First-principles data

Compound & Symmetry & Method & Electron band mass [m_e] \\
\hline
alpha-trisodium hexahydroaluminate & - & r²SCAN & 0.45 \\
Bi2NbO5F & Pca21 & r²SCAN & 0.68 \\
(NH4)2NaRh(NO2)6 & Fm-3, No. 202 & r²SCAN & 8.90 \\
C4H10Cl2GaN & P2_1/c, No. 14 & r²SCAN+rVV10 & 0.78 \\
C10H13ClN2O4S & C2/m, No. 12 & r²SCAN+rVV10 & 7.20 \\
KAg2LaCl6 & R3, No. 146 & r²SCAN+rVV10 & 0.61 \\
GaAlP2S8 & P222, No. 16 & r²SCAN+rVV10 & 2.60 \\
AcInTeO6 & P-31c, No. 163 & r²SCAN & 0.42 \\
K2CuTaSe4 & Fddd, No. 70 & r²SCAN+rVV10 & 1.90 \\
Ag2SiF7 & C2/c & r²SCAN+rVV10 & 4.00 \\
Sr3BiO3Cl3 & Pnma, No. 62 & r²SCAN & 6.90 \\
C9H15NO & P21 & r²SCAN+rVV10 & 3.20 \\
Tb3NS3 & Pnma, No. 62 & r²SCAN & 0.52 \\
Ca3AsCl3 & Pm-3m, No. 221 & r²SCAN+rVV10 & 0.55 \\
Tl6SnCl8 & R-3, No. 148 & r²SCAN+rVV10 & 1.20 \\
C10H8Br2Cl2CuN2 & P2_1/c, No. 14 & r²SCAN+rVV10 & 11.00 \\